P63/mmc Ti2AlC(0001) on I-42d MgGeAs2(100) was studied in r2SCAN+rVV10 with HSE06 band edges (remark: this method failed a lab check: a barrier's change between two metals on one substrate), where its Ec − EF at the interface equals 0.815 eV and its EF − Ev at the interface equals 0.698 eV.

In0.8125Ga0.1875As0.8125Sb0.1875/InAs on InAs(001) was studied in HSE06 with spin–orbit coupling, where its ΔEc (second layer relative to the first layer) equals -0.0476 eV, its ΔEv (first layer relative to the second layer) equals 0.170 eV, its theoretical energy gap of the first layer equals 0.178 eV and its theoretical energy gap of the second layer equals 0.300 eV.

Within r2SCAN+rVV10, R-3m MgB9N(0001) on R-3c FeBO3(0001) is found to have a work of separation W_sep of 1.84 J/m2, a shortest distance across the interface of 1.49 angstrom and an interface dipole barrier of -1.93 eV.

Within r2SCAN+rVV10, monolayer MoTe2 on NbC(100) is found to have an unrelaxed work of separation W_sep of 0.797 J/m2, an interlayer distance of 3.06 angstrom, a WF of the contact of 3.68 eV and a vacuum level change (sheet-covered minus bare surface) of 0.244 eV.

InSe(0001) (R3m) deposited on CaGa₂As₂(202̄5) (R3̄m) was studied in r2SCAN+rVV10, where its work of separation W_sep equals 0.292 J/m2, its shortest distance across the interface equals 2.72 angstrom and its interface dipole barrier equals 0.586 eV.

VNi₃(101) (I4/mmm) deposited on La₂Hf₂O₇(110) (Fd3̄m) was studied in r2SCAN+rVV10, where its shortest distance across the interface equals 1.83 angstrom and its interface dipole barrier equals 1.27 eV.

MgSiAs₂(100) (I4̄2d) with a NiSi₂(110) (Fm3̄m) overlayer, fit 2 was studied in r2SCAN+rVV10 with HSE06 band edges (remark: this method failed a lab check: a barrier's change between two metals on one substrate), where its Ec − EF at the interface equals 0.868 eV and its EF − Ev at the interface equals 0.889 eV.

AlP0.6875Sb0.3125/AlAs0.25P0.4375Sb0.3125 on GaAs(001) was studied in HSE06 with spin–orbit coupling, where its ΔEc (second layer relative to the first layer) equals 0.0408 eV, its ΔEv (first layer relative to the second layer) equals -0.0948 eV, its theoretical energy gap of the first layer equals 1.42 eV and its theoretical energy gap of the second layer equals 1.37 eV.

Within HSE06 with spin–orbit coupling, the Ge–Mg₀.₃₇₅Cd₀.₆₂₅S heterointerface, coherently strained to (110)-oriented GaAs (remark: this method failed a lab check: barrier for electrons) is found to have a ΔEc (second layer relative to the first layer) of -0.161 eV.

GaAs(110) (F4̄3m)/Sb₂S₃(100) (Pnma) was studied in r2SCAN+rVV10 with HSE06 band edges, where its ΔEv (film relative to the substrate) equals 1.48 eV and its ΔEc (film relative to the substrate) equals 1.00 eV.

Within r2SCAN+rVV10 with HSE06 band edges, LiNbO₂(0001) (P6₃/mmc) with a ZrTe₅(010) (Cmcm) overlayer (remark: this method failed a lab check: a barrier's change between two metals on one substrate) is found to have an Ec − EF at the interface of 2.18 eV and an EF − Ev at the interface of 0.181 eV.

Within r2SCAN+rVV10 with HSE06 band edges, monolayer SnSe₂ contacted by Bi(0001) (remark: this method failed a lab check: a barrier's change between two contacts, against spectra) is found to have an Ec − EF at the interface of 0.104 eV and an EF − Ev at the interface of 1.33 eV.

Rh₂P(100) (Fm3̄m) deposited on Ta₂N(0001) (P3̄1m) was studied in r2SCAN+rVV10, where its work of separation W_sep equals 6.25 J/m2, its shortest distance across the interface equals 2.53 angstrom and its ΔΦ (film relative to the substrate) equals -0.0961 eV.

Ba₄Sb₂O(101) (I4/mmm)/Al₂Ge₂O₇(111̄) (C2/c) was studied in r2SCAN+rVV10 with HSE06 band edges, where its ΔEv (film relative to the substrate) equals 4.61 eV and its ΔEc (film relative to the substrate) equals -0.0889 eV.

Im-3m Nb(110) on P-3m1 BaMg2P2(10-11) was studied in r2SCAN+rVV10 (remark: this method failed a lab check: work of separation), where its work of separation W_sep equals 1.42 J/m2.

Br in Pt at 400 K was studied in DFT (r2SCAN), where its E_seg at the most stable site equals -1.49 eV and its volume increase per atom of solute in solid solution equals 5.98 Å³.

ZnO(0001)A (P6₃mc)/HfSe₂(0001) (P3̄m1) was studied in r2SCAN+rVV10 with HSE06 band edges, where its ΔEv (film relative to the substrate) equals -2.06 eV and its ΔEc (film relative to the substrate) equals -0.539 eV.

PtTe(0001) (R3̄m) deposited on Cu(100) (Fm3̄m), fit 3 was studied in r2SCAN+rVV10, where its work of separation W_sep equals 1.51 J/m2, its shortest distance across the interface equals 2.49 angstrom and its ΔΦ (film relative to the substrate) equals 0.176 eV.

Within r2SCAN+rVV10 with HSE06 band edges, I4/mcm KInTe2(110) on C2/c LuNbO4(22-1) is found to have a ΔEv (film relative to the substrate) of 3.13 eV and a ΔEc (film relative to the substrate) of -0.463 eV.

Within r2SCAN+rVV10, Bi₄Se₃(0001) (R3̄m) deposited on BeO(101̄0) (P6₃mc) is found to have a shortest distance across the interface of 3.13 angstrom and an interface dipole barrier of 0.135 eV.

Within r2SCAN+rVV10, CaF₂(110) (Fm3̄m) deposited on CeO₂(110) (Fm3̄m), fit 2 is found to have a work of separation W_sep of 2.01 J/m2, a shortest distance across the interface of 2.38 angstrom and an interface dipole barrier of 0.155 eV.

Au(100) (Fm3̄m) deposited on ThOS(001) (P4/nmm) was studied in r2SCAN+rVV10, where its shortest distance across the interface equals 2.45 angstrom and its interface dipole barrier equals 0.315 eV.

Within r2SCAN+rVV10, AlAs(100) (F4̄3m) deposited on Al₂O₃(100) (C2/m) is found to have a work of separation W_sep of 0.758 J/m2, a shortest distance across the interface of 1.88 angstrom and an interface dipole barrier of 1.64 eV.

Within r2SCAN+rVV10 with HSE06 band edges, WSe₂(0001) (P6₃/mmc)/SnF₄(001) (I4/mmm) is found to have a ΔEv (film relative to the substrate) of 5.26 eV and a ΔEc (film relative to the substrate) of 1.13 eV.